First-principles data

## amorphous InGaZnO4, In atom (bonded to 5 O at 2.08 to 2.28 Å), melt-quench model no. 5, without defects
HSE06 on r²SCAN geometries results
remark: such values missed their lab check, which had only other elements; a learned potential made the glass
indium-115 quadrupolar coupling C_Q: 119 MHz